First-principles data

GGA-PBEsol gives rutile VO₂(100) surface (space group P4₂/mnm) (6.8 Å thick) a surface energy per unit area of 0.78 J/m². GGA-PBE gives Mn_Cu in AuCuSn₈ (space group C222) (1 in every 4 substituted) an average DOS within approximately ±0.4 eV of the Fermi level of 0.453 states/eV per atom, an electron spin polarization in an energy window around E_F of -6.87 %, a net magnetic moment of the simulation cell (spin only) of 2.363 μB and a largest local spin magnetic moment μ_spin of 2.581 μB. LDA gives W₃Ge₂Si₄(100) surface (space group C2/m) (17.8 Å thick) a vacuum work function of 4.88 eV. SCAN predicts that a slab cut parallel to the (110) plane of SrS (~8 Å thick, outermost Sr replaced by Ba) has an electron affinity (EA) of 1.13 eV. r²SCAN predicts that the (100) surface of RhNiAs (space group P4/nmm) (7.1 Å film) has a vacuum work function of 4.83 eV. GGA-PBE gives the (11-20) surface of beta-NaS (space group P63/mmc) (6.8 Å film) an average nearest-neighbor distance of 2.460 Å, a height difference between the highest and lowest nuclei in the film of 4.519 Å and a separation of the closest pair of atoms of 2.165 Å. GGA-PBEsol gives ordered Si₀.₅Ge₀.₅(100) surface (space group Imm2) (3.9 Å thick hydrogen-passivated film) an electron affinity (EA) of 2.95 eV. rev-vdW-DF2 predicts that N_C (site 4 of 5) in Al₄HfZrC₅ (space group R3m) (1 in every 15 substituted) (remark: doubtful: it includes the strain energy of another functional's geometry) has a substitutional energy of -3.51 eV. GGA-PBEsol gives InGa₃C₃(112̄0) surface (space group P6̄m2) (3.4 Å thick) an ionisation energy of 4.68 eV. WC gives the (001) surface of rock-salt ScN (space group Fm-3m) (6.8 Å film) an ionisation energy of 3.50 eV. PET-MAD-S 1.6 (machine-learned potential) gives the (11-20) surface of ScCu2N2Cl (space group P-6m2) (7.9 Å film) a surface energy per unit area of 0.71 J/m². r²SCAN predicts that Ta₂NbC₃ (space group P6̄2m) has an average DOS within approximately ±0.2 eV of the Fermi level of 0.515 states/eV per atom.